Calculated properties

Within ωB97M-V//r2SCAN+rVV10, the reaction [C5H7O2]* + HfCp(NMe2)3 → NMe2* + [C5H7O2]Hf(C5H5)(NMe2)2* (HfCp(NMe2)3 = (cyclopentadienyl)tris(dimethylamido)hafnium) at a full inhibitor layer of acetylacetone (enol) (bound by Hacac + OH* → C5H7O2* + H2O; 3.3 per nm²), less one molecule per cell, on a-HfO2 with a surface OH coverage of 6.7 per nm² (1.19 nm² cell) (remark: not checked against measurements; one patch of a glass that a learned potential made; other bonds change too) is found to have an energy of the adsorbed products relative to the separated reactants of -0.10 eV. a hole-induced peroxide defect (self-trapped holes, net charge +2) in amorphous InGaZnO4 generated by melt quenching at 3 K/ps (on atoms within a few Å of an O site at the top of the valence band, originally bonded to Ga at 1.86 Å, Zn at 2.01 Å, Ga at 2.08 Å, Zn at 2.16 Å) was studied in HISS (remark: a learned potential made the glass; not checked against measurements, and a related check on crystals missed; one site in one model; includes a lasting rearrangement of the glass), where its E_CBM - E(2+/0) equals 2.33 eV and its E(2+/0) - E_VBM equals 1.15 eV. a free-standing (100) film of 6 cation layers cut from monoclinic (P21/c) ZrO2 (with 1 × (O replaced by NH) on each face per 28 Å² cell) was studied in LDA on r2SCAN+rVV10 geometries (remark: not checked against measurements), where its surface energy γ (mean of both faces, relative to the crystal and free NH3 and H2O at 0 K) equals 2.39 J m⁻², its E − E_ref (ref.: bulk monoclinic P21/c with isolated NH3 and H2O at 0 K) equals 688.9 meV per cation and its reaction energy relative to the bare film per O replaced by NH, with NH3 consumed and H2O released (negative if favorable) equals 0.991 eV. Within rev-vdW-DF2//r2SCAN+rVV10, RuO4 adsorbed on a-TiO2 with a surface OH coverage of 4.1 per nm² (1.46 nm² cell) (remark: not checked against measurements; one patch of a glass that a learned potential made) is found to have a non-dissociative adsorption energy (negative if bound) of -0.45 eV.